Calculated properties

We ran PBEsol on the (100) surface of FeCoPt2 [I4/mmm] (9.4 Å film) and found that its specific surface energy is 2.57 J/m^2.